Calculated properties

Calculations on ordered TaMoS3.5Te0.5 [No. 156] (+1% uniaxial strain along [1-100]) with rev-vdW-DF2 yield a calculated VBM–CBM gap of 0.00 eV.
With GFN1-xTB (tight binding), we obtain for ZnAg2Cl4 [No. 5] an average volume per atom of 27.4 Å^3/atom.
With r²SCAN, we obtain for Rb2PdPtO4 [Amm2] an a of 5.991 Å, a cell parameter along the b axis of 4.769 Å, a unit-cell parameter c of 12.05 Å, a D_calc of 5.176 g/cm^3, a mean distance to the closest neighbouring atom of 2.181 Å and a minimum first-shell distance around O of 1.964 Å.
Calculations on Ag4TeO5 [No. 79] with r²SCAN yield a DOS near EF (about ±0.2 eV) of 0.339 states/eV per atom.
Calculations on CoZr2As2 [No. 194] with v2-sregTM yield a total magnetic moment per atom of 0.15 μB/atom.
Calculations on fergusonite gadolinium orthoniobate with r²SCAN yield a largest atomic spin magnetic moment of 6.750 Bohr magnetons.
With GGA-PBEsol, we obtain for ordered Na2AuI2.5Cl0.5 [No. 12] an average volume per atom of 29.8 Å^3/atom.
Calculations on NbLu2LiO6 [No. 14] (on the lattice of LiLa2NbO6) with GGA-PBEsol (remark: doubtful) yield a CBM effective mass of 1.56 m₀.
Calculations on InScY2As4 [No. 119] with GAM yield a calculated VBM–CBM gap of 0.00 eV.
With GGA-PBEsol, we obtain for SnAu2Ga2 [No. 156] an average volume per atom of 20.9 Å^3/atom.
Calculations on IrRhSn4 [P4/mmm] with r²SCAN yield a formation energy per atom of -0.36 eV per atom.
Calculations on NiAu2Cr [No. 119] (on the lattice of CrPt2Ni) with TASK yield a total magnetic moment per atom of 0.00 μB/atom.
Calculations on C3H12AlN [R3m] (+2.4% biaxial strain in the (11-20) plane) with LDA (remark: doubtful) yield a harmonic average of the effective mass of holes over crystal directions of 3.317 m₀.
Calculations on Pd2PtFe2Mn [No. 99] with GGA-PBEsol yield a DOS near EF (about ±0.4 eV) of 0.835 states/eV per atom and a largest atomic spin magnetic moment of 3.612 Bohr magnetons.
Calculations on PdCo3Mn4 [No. 123] with PET-OMat-S (machine-learned potential) yield a wavenumber of the lowest-lying optical phonon at the Brillouin zone centre (negative if imaginary) of 91.54 cm-1.
Calculations on Ni2PtCoFe2 [No. 99] with GGA-PBEsol yield a DOS near EF (about ±0.2 eV) of 0.966 states/eV per atom, a degree of spin polarisation around EF of -60.39 %, a largest atomic spin magnetic moment of 2.669 Bohr magnetons, a MAE (positive for easy axis) of 0.339 meV atom⁻¹, a magneto-crystalline anisotropy energy (MAE) per volume (positive values favour an easy axis) of 4.681 MJ/m³ and an orbital magnetic moment of the most magnetic element of 0.058 Bohr magnetons.
Calculations on Ge3Si2C [No. 156] (at 4 GPa) with r²SCAN yield a volumetric change of -3.853 %.
Calculations on HfTa4CN4 [R3m] with GGA-PBEsol yield a formation energy per atom of -1.19 eV per atom.
With r2SCAN+SOC, we obtain for ZnRu5Hf4 [No. 123] (at 10 GPa) a DOS near EF (about ±0.2 eV) of 0.319 states/eV per atom.
With LDA, we obtain for TaCaO2 [No. 12] (remark: doubtful: it includes the strain energy of another functional's geometry) a formation energy per atom of -2.44 eV per atom.
With r²SCAN, we obtain for Bi4SiSe8 [No. 216] an average volume per atom of 30.8 Å^3/atom.
Calculations on Ga5FeOs4 [No. 123] (+0.8% biaxial strain in the (110) plane) with GGA-PBEsol yield a DOS near EF (about ±0.2 eV) of 0.858 states/eV per atom, a degree of spin polarisation around EF of -16.62 %, a largest atomic spin magnetic moment of 1.129 Bohr magnetons, a strain energy of 2.158 meV atom⁻¹ and an average in-plane normal stress (+ tensile, − compressive) of 3.293 GPa.
Calculations on ordered CdS0.25Se0.25Te0.5 [No. 65] with PET-OMAD-S (machine-learned potential) yield a bulk elastic modulus of 63 GPa.
With r2SCAN+SOC, we obtain for Y4SnBiS2 [P2/m] an average volume per atom of 25.9 Å^3/atom.